Computed values

Crystal; Space group; Case; Theory; Remark; Result
amorphous indium gallium zinc oxide with an atomic ratio of In:Ga:Zn = 10:1:1; -; "In atom (bonded to 6 O; 2.97 Å from the defect) at interstitial H (charge -1; as H on metal; nearest metals In at 1.9 Å, In at 1.9 Å, In at 2.4 Å, Zn at 2.7 Å and In at 3.0 Å)"; HSE06 on r2SCAN geometries; "such values missed their lab check, which had only other elements; a learned potential made the glass; usually not the lowest form at this charge"; C_Q(¹¹⁵In) 161 MHz
the reaction NH3* → NH2* + H* on Mo(110) precovered with 2.7 N(CH3)2 per nm²; -; 1.12 nm² cell; rev-vdW-DF2; not checked against measurements; reaction energy relative to isolated adsorbed species, without coadsorbate interactions -1.10 eV
H/Si(111) (1 ML, on-top sites); -; ordered monolayer of the alkyne C10H18 (Si-H* + R-C≡CH → Si-CH=CHR*, R = octyl); rev-vdW-DF2; "not checked against measurements; a small difference, which magnifies errors"; "differential reaction energy per molecule from 3.13 to 3.91 molecules/nm² (negative = favorable) -3.1 eV; differential reaction energy per molecule from 3.91 to 5.21 molecules/nm² (negative = favorable) -1.1 eV"
amorphous In-Ga-Zn oxide (In:Ga:Zn = 1:2:1); -; "O atom (bonded to 3 Zn; 3.12 Å from the defect) at an O vacancy (charge 0; the missing O was bonded to 1 In, 2 Ga and 1 Zn; nearest metals Ga at 1.6 Å, In at 1.6 Å, Zn at 1.9 Å, Ga at 3.2 Å and Ga at 3.2 Å)"; LAK on r2SCAN geometries; "such values missed their lab check; a learned potential made the glass; includes a lasting rearrangement of the glass"; ¹⁷O QCC (C_Q) 3.64 MHz
Ru(0001), with a quarter layer of O in hcp hollows (2×2); -; "C atom (in CO; bonded to O, and to Ru of the surface) of reacted COS (split into CO (on Ru) and S (on Ru)), coverage 0.99 per nm²"; r2SCAN on r2SCAN+rVV10 geometries; other products may be lower; "Bader atomic charge q(C) in the electronic ground state 0.95 e; Bader charge on C in the core-hole state, including the charge of the hole 0.27 e; extra electrons in the adsorbate's Bader volumes with the core hole relative to the ground state (overestimate of charge transfer) 1.08"
silylation channel of the gas-phase TaF₅ + SiH₂Cl₂ reaction leading to Ta(SiHCl₂)F₄ + HF; -; -; r2SCAN-D4//ωB97X-D3(BJ); not checked against measurements; enthalpy of reaction at 298 K 184.6 kJ mol⁻¹
calcium-doped ZrO₂ in the polar Pca2_1 phase, Ca on 3.12% of cation sites with compensating V_O on 1.56% of O sites; -; lattice-matched to the polar phase's (001) plane under 0% biaxial strain, own minimum-energy orientation, cation disorder from a single Zr₃₁CaO₆₃ SQS; DFT-LDA; not checked against measurements; energy above the polar Pca2_1 film 0.0 meV per formula unit
gas-phase TS for protolytic formation of Mo(HCOO)Cl₃ from MoCl₄ and HCOOH with release of HCl; -; on the triplet surface; ωB97X-D3(BJ); -; "H-Cl distance (forming bond) 1.29 Å; MBO of the forming H–Cl bond 0.92"
a-SiO₂ with F coverage of 4.1 nm⁻²; -; "C atom (bonded to H, C and N; one of 2 alike) of intact adsorbed imidazole, at a coverage of 0.69/nm²"; PBEsol ΔSCF on r2SCAN+rVV10 geometries; "not checked against measurements; one small patch, and a learned potential made the glass; the surface is metastable, as it has a lower form"; core-level C 1s binding-energy shift (relative to C bonded to H, C and N in gaseous imidazole, 1.37 and 1.37 Å from its heavy neighbours) 1.23 eV
W (110), bare; -; "bis(ethylcyclopentadienyl)ruthenium adsorbed on a full inhibitor layer of butylphosphonic acid (bound by BuPO3H2 → PC4H10O3* + ½ H2; 5.4 per nm²), less one molecule per cell,, simulation cell cross-section 1.48 nm²"; r2SCAN+rVV10; the reference layer relaxed to a lower form; "min. d(H···H) between adsorbate and inhibitor 2.21 Å; height of the precursor Ru atom above the topmost heavy atom of the undisturbed layer 2.8 Å; net Bader charge of the adsorbed molecule 0.01 e"
NH₂/NH-terminated amorphous Si₃N₄ (4.3 NH₂/nm², 4.3 NH/nm²); -; reaction N-H* + SiH3Me → N-SiH2Me* + H2 (SiH3Me = methylsilane), A = 1.16 nm², P = 10 Pa; transition-state theory on ωB97M-V//r2SCAN+rVV10; "not checked against measurements; its edge-sharing tetrahedra may be unusually reactive; one patch of a glass that a learned potential made; the slab has a lower form"; "Arrhenius activation energy of the gaseous product's desorption step, 250 °C 0.01 eV; log10 k in s⁻¹ for the product desorption step at 250 °C 12.5"
gas-phase dissociative electron attachment e⁻ + Hf(NEtMe)3 → Hf(NEtMe)2 + NEtMe⁻; -; -; ωB97M-V//ωB97X-D3(BJ); not checked against measurements; thermochemical reaction threshold ΔE(0 K) 3.21 eV
an O vacancy with added S near the interface of amorphous Al2O3 on amorphous InGaZnO4; -; 2.0 Å into the amorphous Al2O3 from interface 1; r2SCAN meta-GGA; "one site in one model; the same calculation in HSE06 missed its lab check"; thermodynamic charge-state transition energy (+2/0) measured from the valence band top of amorphous InGaZnO₄ 1.19 eV
gas-phase dissociative electron attachment e⁻ + Zn(NEtMe)2 → Zn(NEtMe) + NEtMe⁻; -; -; B2GP-PLYP-D3(BJ)//ωB97X-D3(BJ); not checked against measurements; thermochemical reaction threshold ΔE(0 K) 2.50 eV
2H-tungsten diselenide; -; H interstitial; HSE06 hybrid DFT; not checked against measurements; "zero-phonon line for hole capture in charge state 0 1.12 eV; relaxation energy E_rel (hole capture, initial charge 0) 0.41 eV; average vibrational quantum for hole capture by a center of charge 0 35 meV; lower bound on the HR factor for hole capture at charge 0 11.7; classical barrier for nonradiative hole capture in charge state 0 0.31 eV; photoluminescence peak energy for radiative recombination of a valence-band hole with the defect in charge state 0 0.71 eV"
Ta(NMe2)5 adsorbed on bare AlN(10-10); -; coverage 0.59 × 10¹⁴ cm⁻², molecular state; r2SCAN+rVV10; "not checked against measurements; partly dissociated, with a bond stretched by over 18%; at best metastable, as a reacted form is lower in r2SCAN+rVV10"; electronic adsorption energy ΔE_ads, exothermic negative -3.23 eV
anatase-phase TiO₂ with 2 Nd substituted for Ti and 1 O atom removed in a cell of 16 formula units; -; lowest in energy of the arrangements tried, relaxed to σij = 0, P1 space group, ideal anatase frame with a ≤ b, one domain, fixed-strain response at 0 K; DFT (PBEsol); "the same calculation in r2SCAN+rVV10 missed its lab check; seems to include a switch that may be irreversible; the cell is polar, so this may be a frozen ferroelectric's response"; "dielectric constant along b between fields of ±1 MV/cm 81.2; induced polarisation along the b axis at 1 MV/cm, in the stiffer sense 4.21 μC/cm2; energy stored per unit volume in a 1 MV/cm field along the stiffer of the ±b directions 2.06 J/cm³; P_ind along b at 1 MV/cm (softer field polarity) 9.98 μC/cm2; dielectric energy density at 1 MV/cm applied in the more easily polarised sense of the b axis 2.26 J/cm³"
a-In-Ga-Zn-O with an In:Ga:Zn atomic ratio of 1:1:4; -; -; r2SCAN meta-GGA; a learned potential made the glass; "percentage of Zn atoms with coordination number 3 1 %; percentage of Zn atoms with coordination number 4 85 %; percentage of Zn atoms with coordination number 5 14 %; percentage of Zn atoms with coordination number 6 0 %"
heavily phosphorus-doped 4H-SiC (P6_3mc) with 0.781% silicon-site substitution (3.8×10²⁰ cm⁻³); -; r2SCAN cell dimensions of the dopant-free crystal, periodic neutral dopants, k site 4-fold coordinated by C, local point group 3m, spin-orbit effects excluded; LAK on r2SCAN geometries; "the same calculation in HSE06 missed its lab check; another form is close in energy, and other methods may prefer it"; "height of the Fermi level above the valence band top 3.184 eV; electron effective mass from the plasma frequency 0.425 m0; bare free-carrier plasmon energy 1.11 eV"
Al(acac)I2 adsorbed on Al/Co-terminated CoAl(110); -; acac: acetylacetonate; optB88-vdW//rev-vdW-DF2; "the same calculation in rev-vdW-DF2 missed its lab check; an adsorbate has partly split; some starts fell apart, so it may be short-lived"; "adsorbate binding energy (negative = attractive) -3.24 eV; formation energy referenced to solid Al and gas-phase CH₄, H₂O, HI and H₂ -2.22 eV"
La3Al; Pm-3m; r2SCAN structure; r2SCAN meta-GGA; the lattice has imaginary phonons at 295 K in one or more functionals; ρ₀λ product (constant mean free path approximation) 11.5 ×10⁻¹⁶ Ω m²
Ru in place of one Mo atom 2.4 Å below the Si-terminated Mo3Si(110) surface; -; -; r2SCAN+rVV10 on rescaled rev-vdW-DF2 geometries; the same calculation in rev-vdW-DF2 missed its lab check on pure metals; "Ru-for-Mo substitution energy vs. solid ruthenium and molybdenum 0.32 eV; E_seg (vs. equivalent site 4.1 Å deep, negative when this site is preferred) -0.15 eV"
CoSi₂(111) without adsorbates, its outer trilayer consisting of one Co plane between two Si planes; -; S atom (bonded to 3 Si of the surface) of adsorbed atomic S, at a coverage of 0.91/nm²; PBEsol ΔSCF on r2SCAN+rVV10 geometries; "its lab check passed, but had no case like this; a bond of the surface opens"; BE(S 2p3/2) relative to the Fermi edge with single-line experimental calibration 161.79 eV
the gas-phase dissociation HCOOMe⁻ (in loosely held pieces) → CH3OCO⁻ + H; -; parent molecule: methyl formate; ωB97M-V//ωB97X-D3(BJ); "not checked against measurements; the ion is at best metastable"; ΔE_diss(0 K) 2.64 eV
β-ZrF4(100); -; reaction Zr* + F* + Htfac(g) → Zr(tfac)* + HF(g) (tfac = trifluoroacetylacetonate) at a top Zr atom (originally bonded to 6 F), 1.54 nm² cell; RPBE//r2SCAN+rVV10; not checked against measurements; ΔE_rxn for the ligand-uptake step 0.28 eV
adlayer of Cp on Ni/Si-terminated NiSi(010) (axes b < a < c); -; cell cross-section 1.16 nm^2; r2SCAN+rVV10//rev-vdW-DF2; "not checked against measurements; a forced packing, past saturation"; average formation energy per adsorbate at a coverage of 4.3 nm⁻², relative to gas-phase CH₄ and H₂ 5.88 eV
amorphous indium gallium zinc oxide with an atomic ratio of In:Ga:Zn = 3:1:1; -; "H atom (neighbours In at 1.96 Å (which has 5 O), In at 2.03 Å (5 O); nearest O at 2.72 and 2.75 Å) at interstitial H (charge -1; as H on metal; nearest metals In at 2.0 Å, In at 2.0 Å, In at 2.8 Å, In at 2.9 Å and In at 3.0 Å)"; HSE06 on r2SCAN geometries; "such values missed their lab check, which had only other elements; a learned potential made the glass; usually not the lowest form at this charge; includes a lasting rearrangement of the glass"; "NQCC C_Q for ²H 0.049 MHz; EFG asymmetry parameter η 0.13"
tungsten mononitride; Pm3̄m, cubic; Al interstitial; optB86b-vdW on r2SCAN geometries; not checked against measurements; dissolution energy of Al, referenced to bulk Al -1.65 eV
gaseous InH(NEtMe); -; name: (ethylmethylamido)hydridoindium; PBE0-D3(BJ)//ωB97X-D3(BJ); not checked against measurements; "vertical IE 7.41 eV; adiabatic ionization potential 6.23 eV; EA_vert 1.02 eV; adiabatic electron affinity Eea 1.58 eV; anion vertical detachment energy 1.86 eV"
zinc blende Ge₀.₅Si₀.₅; -; Na atom occupying a Ge lattice site, under the most favourable growth conditions for the dopant, Δμ_Na = -0.42 eV and Δμ_Ge = 0 eV relative to the elemental phases; r2SCAN with HSE06 band edges + a hydrogenic model with r2SCAN's band mass; "not converged with the cell's size; not checked against measurements"; energy of formation for net charge 0 with the electron chemical potential at the VBM 4.97 eV
aqueous conversion of [TiO(C2H4O2)(H2O)4]²⁺ (distorted octahedral, singlet, ligand bound by 1 carboxyl O, protonated at carboxyl O) to [TiO(C2H4O2)(H2O)5]²⁺ (pentagonal bipyramidal, singlet, ligand bound by 1 carboxyl O, protonated at carboxyl O); -; "balanced by liquid water; ligand, in any protonation state: acetate"; ωB97M-V/SMD//B3LYP-D4 with no outer waters; not checked against measurements; standard Gibbs energy change at 25 °C 30.4 kJ mol⁻¹
gaseous Zr(SiH3)4; -; name: tetrakis(silyl)zirconium; ωB97X-D3(BJ); -; zero-point vibrational energy 2.557 eV